First-principles data

Compound  Functional  Remark  Result
Sb (0001)–Li2CO3 (001) interface  r2SCAN+rVV10 with HSE06 band edges  -  φBn 3.94 eV
YGa6/GaAs (001) stack  r2SCAN with HSE06 band edges  this method failed its lab check  φBn 0.24 eV; φBp 0.98 eV
Cd/GaSb (110) stack  r2SCAN with HSE06 band edges  this method failed a lab check: a barrier's change between two contacts on one III–V crystal; this method failed a lab check: a barrier's change between two nitrides or other such compounds on Si or Ge  φBn 0.53 eV; φBp 0.01 eV
monolayer phosphorene on Sn(101)  r2SCAN+rVV10 with HSE06 band edges  this method failed a lab check: a barrier's change between two contacts, against spectra  φBn 0.431 eV; φBp 1.086 eV
Pm-3m VRh3(100) on I-42d CuInTe2(001)  r2SCAN+rVV10 with HSE06 band edges  this method failed a lab check: a barrier's change between two metals on one substrate  φBn 0.61 eV; φBp 0.22 eV
AlAs (110) covered by NiAs (10-10)  r2SCAN+rVV10 with HSE06 band edges  this method failed a lab check: a barrier's change between two metals on one substrate  φBn 0.93 eV; φBp 1.05 eV
Sb/Ge (001) stack  r2SCAN with HSE06 band edges  -  φBn 0.42 eV; φBp 0.23 eV
tetragonal BaTiO3 (100) covered by ScAs (100)  r2SCAN+rVV10 with HSE06 band edges  this method failed a lab check: a barrier's change between two metals on one substrate  φBn 0.22 eV; φBp 3.07 eV
1L-α-In2Se3 (tetrahedral In down) in contact with TiS2  r2SCAN+rVV10 with HSE06 band edges  this method failed a lab check: a barrier's change between two contacts, against spectra  φBn 1.316 eV; φBp 0.221 eV
Co/GaN (000-1) stack  r2SCAN with HSE06 band edges  this method failed its lab check  φBn 0.99 eV; φBp 2.16 eV
Pt5Ga3/InGaP2 (001) stack  r2SCAN with HSE06 band edges  this method failed its lab check  φBn 0.98 eV; φBp 0.75 eV
GaAs (110) covered by ThGe (100)  r2SCAN+rVV10 with HSE06 band edges  this method failed a lab check: a barrier's change between two metals on one substrate  φBn 0.49 eV; φBp 0.82 eV